formula & symmetry & system & functional & remark & result \\
\hline
4H-SiC & P63mc & As on Si's site next to a vacancy of Si, on the hexagonal site of Si and the quasi-cubic site of Si, net spin 2 μB at charge +1 and 3 μB at charge 0, in a metastable form at charge +1 & HSE06 & the same atoms are lower as another defect; may be a broken-symmetry spin state; the spin is unsure; such barriers missed their lab check, and real ones can be far lower & ΔE$_{b}$ for hole capture, q = 0 (classical, from potential energy curves along the configuration coordinate) 0.21 eV; hole capture barrier from Marcus theory (initial charge state 0) 0.22 eV \\
rock-salt MgO & - & Au dopant on a Mg site, total magnetic moment 1 μB for q = 0 and 0 μB for q = -1 & HSE06 & from an extrapolated curve; such barriers missed their lab check, and real ones can be far lower & ΔE$_{b}$ for hole capture, q = -1 (classical, from potential energy curves along the configuration coordinate) 0.91 eV \\
wurtzite GaN & P63mc & Cd on Ga's site next to Zn on Ga's site, net spin 2 μB at charge 0 and 1 μB at charge -1 & HISS & from an extrapolated curve; such barriers missed their lab check, and real ones can be far lower & ΔE$_{b}$ for hole capture, q = -1 (classical, from potential energy curves along the configuration coordinate) 0.01 eV \\
monoclinic HfO$_{2}$ & P2$_{1}$/c & defect pair of a Lu dopant on a Hf site and a Lu dopant on a Hf site, total spin moment of 0 μB in the 0 charge state and 1 μB in the -1 charge state, with a metastable structure in the -1 charge state & r2SCAN & one charge is never the lowest (negative U); the carrier changes its orbital on the way; one vibration describes it poorly; the host also self-traps holes; from an extrapolated curve; such barriers missed their lab check, and real ones can be far lower & ΔE$_{b}$ for hole capture, q = -1 (classical, from potential energy curves along the configuration coordinate) 1.03 eV; hole capture barrier from Marcus theory (initial charge state -1) 0.77 eV \\
cubic Y$_{2}$O$_{3}$ & Ia$\bar{3}$ & Si dopant on an Y site, 6-fold O-coordinated Y site, mean distance 2.28 Å, total magnetic moment 0 μB for q = -1 and 1 μB for q = -2, metastable configuration for q = -2 & DD-r²SCAN & it has rearranged away from the named sites; such barriers missed their lab check, and real ones can be far lower & classical electron capture barrier at charge -1 from the configuration coordinate diagram 0.12 eV \\
quartz (SiO$_{2}$) & P3$_{2}$21 & B interstitial, total spin moment of 0 μB in the +1 charge state and 1 μB in the 0 charge state, with a metastable structure in the +1 charge state & r2SCAN & one charge is never the lowest (negative U); from an extrapolated curve; such barriers missed their lab check, and real ones can be far lower & classical electron capture barrier at charge +1 from the configuration coordinate diagram 0.24 eV \\
argutite (GeO$_{2}$) & - & Cd dopant on a Ge site, total magnetic moment 1 μB for q = -1 and 0 μB for q = -2 & HSE06 & such barriers missed their lab check, and real ones can be far lower & classical electron capture barrier at charge -1 from the configuration coordinate diagram 0.69 eV; Marcus barrier for electron capture in charge state -1 0.84 eV; ΔE$_{b}$ for hole capture, q = -2 (classical, from potential energy curves along the configuration coordinate) 0.19 eV; hole capture barrier from Marcus theory (initial charge state -2) 0.15 eV \\
ordered Hf$_{0.5}$Zr$_{0.5}$O$_{2}$ & Pc & defect pair of a Mg dopant on a Hf site and the H interstitial, total spin moment of 1 μB in the 0 charge state and 0 μB in the -1 charge state, with a metastable structure in the 0 charge state & r2SCAN & one charge is never the lowest (negative U); such barriers missed their lab check, and real ones can be far lower & classical electron capture barrier at charge 0 from the configuration coordinate diagram 1.39 eV \\
wurtzite AlN & - & defect pair of a Ge dopant on an Al site and a missing N atom, total magnetic moment 0 μB for q = +2 and 1 μB for q = +1 & DD-r²SCAN & from an extrapolated curve; such barriers missed their lab check, and real ones can be far lower & classical electron capture barrier at charge +2 from the configuration coordinate diagram 1.34 eV \\
beta-Si3N4 & P63/m & C on Si's site next to C on Si's site, net spin 0 μB at charge 0 and 1 μB at charge -1, in a metastable form at charge 0 & HISS & one charge is never the lowest (negative U); the pair isn't bound at some charges; such barriers missed their lab check, and real ones can be far lower & classical electron capture barrier at charge 0 from the configuration coordinate diagram 2.37 eV; Marcus barrier for electron capture in charge state 0 1.30 eV; ΔE$_{b}$ for hole capture, q = -1 (classical, from potential energy curves along the configuration coordinate) 1.35 eV; hole capture barrier from Marcus theory (initial charge state -1) 1.36 eV \\
β-Ga$_{2}$O$_{3}$ & C2/m & defect pair of a C dopant on an O site and a missing O atom, at O sites with 3 Ga neighbors (average 1.91 Å) and 4 Ga neighbors (average 2.01 Å), spin moment 1 μB in the -1 charge state and 0 μB in the -2 charge state, with the -2 charge state in a metastable structure & DD-r²SCAN & one charge is never the lowest (negative U); such barriers missed their lab check, and real ones can be far lower & classical electron capture barrier at charge -1 from the configuration coordinate diagram 0.03 eV; Marcus barrier for electron capture in charge state -1 0.03 eV \\
monoclinic ZrO2 & P21/c & interstitial N, net spin 1 μB at charge +4 and 0 μB at charge +3, in a metastable form at charge +4 & HSE06 & one charge is never the lowest (negative U); the host also self-traps holes; from an extrapolated curve; such barriers missed their lab check, and real ones can be far lower & ΔE$_{b}$ for hole capture, q = +3 (classical, from potential energy curves along the configuration coordinate) 0.27 eV; hole capture barrier from Marcus theory (initial charge state +3) 0.28 eV \\
alpha-Al2O3 & R-3c & interstitial Al, net spin 1 μB at charge 0 and 0 μB at charge -1, in a metastable form at charge -1 & DD-r²SCAN & the carrier changes its orbital on the way; such barriers missed their lab check, and real ones can be far lower & classical electron capture barrier at charge 0 from the configuration coordinate diagram 0.02 eV; Marcus barrier for electron capture in charge state 0 0.01 eV \\
wurtzite ZnO & P6$_{3}$mc & Os dopant on a Zn site, total spin moment of 2 μB in the +2 charge state and 3 μB in the +1 charge state, with a metastable structure in the +2 charge state & HSE06 & a lower electronic state was found; the spin is unsure; from an extrapolated curve; such barriers missed their lab check, and real ones can be far lower & classical electron capture barrier at charge +2 from the configuration coordinate diagram 0.14 eV; Marcus barrier for electron capture in charge state +2 0.13 eV; hole capture barrier from Marcus theory (initial charge state +1) 0.14 eV \\
zinc-blende Si$_{0.5}$Ge$_{0.5}$ & F$\bar{4}$3m & defect pair of a P dopant on a Ge site and a missing Ge atom, chemically ordered alloy, total spin moment of 1 μ_B in the 0 charge state and 0 μ_B in the -1 charge state & HISS & the same atoms are lower as another defect; it has rearranged away from the named sites; a lower electronic state was found; the carrier changes its orbital on the way; one vibration describes it poorly; such barriers missed their lab check, and real ones can be far lower & classical electron capture barrier at charge 0 from the configuration coordinate diagram 1.06 eV; Marcus barrier for electron capture in charge state 0 0.02 eV; hole capture barrier from Marcus theory (initial charge state -1) 0.16 eV \\
Si2N2O & Cmc21 & Cu on Si's site, net spin 3 μB at charge 0 and 2 μB at charge -1 & HISS & a real capture probably passes through an excited state; from an extrapolated curve; such barriers missed their lab check, and real ones can be far lower & ΔE$_{b}$ for hole capture, q = -1 (classical, from potential energy curves along the configuration coordinate) 0.20 eV \\
C & Fd$\bar{3}$m & substitutional Pd atom, total magnetic moment 0 μB for q = +2 and 1 μB for q = +1 & HSE06 & such barriers missed their lab check, and real ones can be far lower & ΔE$_{b}$ for hole capture, q = +1 (classical, from potential energy curves along the configuration coordinate) 0.69 eV; hole capture barrier from Marcus theory (initial charge state +1) 0.45 eV \\
hexagonal La$_{2}$O$_{3}$ & - & Ge dopant on a La site, total magnetic moment 0 μB for q = -1 and 1 μB for q = -2 & r2SCAN & one charge is never the lowest (negative U); one vibration describes it poorly; the host also self-traps holes; such barriers missed their lab check, and real ones can be far lower & ΔE$_{b}$ for hole capture, q = -2 (classical, from potential energy curves along the configuration coordinate) 1.97 eV \\
InGaZnO$_{4}$ & P2/m & indium–oxygen divacancy, ordered cations, In-site coordination 6 O (2.19 Å mean) and O-site coordination 3 In + 1 Zn (2.12 Å mean), magnetic moment 1 μB at charge +2 and 2 μB at charge +1, metastable structure in charge state +2 & HSE06 & may be a broken-symmetry spin state; one charge is never the lowest (negative U); one charge would lose its carrier to a band; the carrier's state changes on the way, so the curve is extrapolated; from an extrapolated curve; such barriers missed their lab check, and real ones can be far lower & classical electron capture barrier at charge +2 from the configuration coordinate diagram 0.80 eV \\
rutile TiO$_{2}$ & - & Mo dopant on a Ti site, total magnetic moment 0 μB for q = +2 and 1 μB for q = +1 & DD-r²SCAN & depends on the cell's size; the host also self-traps holes; such barriers missed their lab check, and real ones can be far lower & ΔE$_{b}$ for hole capture, q = +1 (classical, from potential energy curves along the configuration coordinate) 0.47 eV; hole capture barrier from Marcus theory (initial charge state +1) 0.34 eV \\
zinc-blende InP & - & interstitial P, total magnetic moment 1 μB for q = 0 and 0 μB for q = -1 & HISS & such barriers missed their lab check, and real ones can be far lower & classical electron capture barrier at charge 0 from the configuration coordinate diagram 0.06 eV; Marcus barrier for electron capture in charge state 0 0.02 eV; hole capture barrier from Marcus theory (initial charge state -1) 0.88 eV \\
BN & F-43m & N on B's site, net spin 0 μB at charge 0 and 1 μB at charge -1 & r2SCAN & a lower electronic state was found; such barriers missed their lab check, and real ones can be far lower & classical electron capture barrier at charge 0 from the configuration coordinate diagram 0.22 eV \\
bixbyite In$_{2}$O$_{3}$ & Ia$\bar{3}$ & C dopant on an O site, total magnetic moment 1 μB for q = +3 and 0 μB for q = +2 & HISS & it has rearranged away from the named sites; a lower state was found; one charge is never the lowest (negative U); from an extrapolated curve; such barriers missed their lab check, and real ones can be far lower & classical electron capture barrier at charge +3 from the configuration coordinate diagram 0.07 eV \\